[HSE06] Hg10Au3AgMg2 (space group Cm), on the lattice of Mg2AgAu3Zn10 (remark: doubtful): N(E) within ~0.4 eV of EF = 0.206 states/eV per atom
[LDA] TaMo3Se4Te4 (space group Pm): N(E) within ~0.4 eV of EF = 0.382 states/eV per atom
[r2SCAN] Al3Ni2Fe (space group P4/mmm): N(E) within ~0.4 eV of EF = 0.480 states/eV per atom
[LAK] NaRuFeP2 (space group F222), F222 order: N(E) within ~0.4 eV of EF = 0.486 states/eV per atom
[r2SCAN] Al4Rh5Ti3 (space group Pmm2): N(E) within ~0.4 eV of EF = 0.532 states/eV per atom
[LDA] Ta5S8 (space group C2/m): N(E) within ~0.4 eV of EF = 0.362 states/eV per atom
[r2SCAN] SnCu2BeSe4 (space group Fmm2): N(E) within ~0.4 eV of EF = 0.140 states/eV per atom, total energy with respect to the I-4-ordered phase = 12.66 meV per atom
[PBEsol] Ga8Ni3CoY4 (space group Cm): N(E) within ~0.4 eV of EF = 0.539 states/eV per atom
[PBEsol] Sc8Ge4S (space group R-3m), at 5 GPa (remark: doubtful: the average over energy may be far from the value at the Fermi level itself, and can even change the other way): N(E) within ~0.4 eV of EF = 0.858 states/eV per atom
[PBEsol] Bi3La6PTe2 (space group C2/m), on the lattice of La6Bi3PSe2: N(E) within ~0.4 eV of EF = 0.365 states/eV per atom
[LDA] Sn2Ga6Cu3Ca3Si (space group C2), at 9 GPa: N(E) within ~0.4 eV of EF = 0.219 states/eV per atom
[PBEsol] Cr2HfTaC2N2 (space group C2/m): N(E) within ~0.4 eV of EF = 0.431 states/eV per atom, DOS spin polarization near EF = 17.70 %, largest on-site spin moment = 1.982 μ_B
[r2SCAN] Bi4Pt3La3 (space group I-43d), +2% biaxial strain in the (001) plane: N(E) within ~0.4 eV of EF = 0.755 states/eV per atom, total energy per atom referenced to zero strain = 6.606 meV per atom, mean in-plane normal stress in the tension-positive convention = 2.003 GPa
[r²SCAN+SOC] AgAlMo8Nb4Ti2 (space group C2/m): N(E) within ~0.4 eV of EF = 0.944 states/eV per atom
[PBEsol] Ta4Ca3NaN8 (space group R-3m), +1.5% uniaxial strain along [11-20], other dimensions held: N(E) within ~0.4 eV of EF = 0.301 states/eV per atom, total energy per atom referenced to zero strain = 3.314 meV per atom, axial stress under uniaxial loading (tensile positive) = 6.165 GPa
[optPBE-vdW] Ni5Cu5Co2 (space group C2/m), on the lattice of Co2Pt5Ni5: N(E) within ~0.4 eV of EF = 1.290 states/eV per atom, DOS spin polarization near EF = -57.92 %, largest on-site spin moment = 1.828 μ_B
[LDA] C18H10F2N2O4 (space group P-1), at 2 GPa: N(E) within ~0.4 eV of EF = 0.073 states/eV per atom
[optB88-vdW] Cu7Ni (space group Fm-3m): N(E) within ~0.4 eV of EF = 0.367 states/eV per atom
[PBEsol] Ag3AsO4 (silver arsenate) (space group P-43n): N(E) within ~0.4 eV of EF = 0.313 states/eV per atom
[r²SCAN+rVV10+SOC] Ni2La3S6 (space group I4/mmm), -1.2% biaxial strain in the (001) plane: N(E) within ~0.4 eV of EF = 0.450 states/eV per atom, total energy per atom referenced to zero strain = 3.668 meV per atom, mean in-plane normal stress in the tension-positive convention = -2.331 GPa
[HSE06] RhRuZrMg (space group P4/nmm): N(E) within ~0.4 eV of EF = 0.326 states/eV per atom
[PBEsol] TiCo6Si4 (space group P-6m2), at 2 GPa: N(E) within ~0.4 eV of EF = 0.750 states/eV per atom
[LDA] CrSbS2 (space group C2/m): N(E) within ~0.4 eV of EF = 0.272 states/eV per atom, largest on-site spin moment = 3.101 μ_B
[r2SCAN] ZnMgRu2Cr (space group Pmmn): N(E) within ~0.4 eV of EF = 0.673 states/eV per atom